First-principles data

DFT-HSE06 run on zinc-blende BP, Mg(B) center, charge state -1 finished: Mg–P interatomic distance (4 closest P neighbours) = 2.25 Å, spring constant along the Mg–P axis for each of the 4 nearest P atoms = 12.9 eV/Å²